Crystal, Space group, Functional, Remark, B/G ratio, Longitudinal wave velocity [km/s], Transverse speed of sound [km/s], Mean acoustic wave velocity [km/s], Debye temperature [K], Minimum phonon thermal conductivity [W/m-K]
Sr4 Zn1, "I4/mmm, #139", DFT (r2SCAN), "metallic, and in good metals electrons carry most of the heat", 1.65, 3.05, 1.76, 1.96, 164, 0.29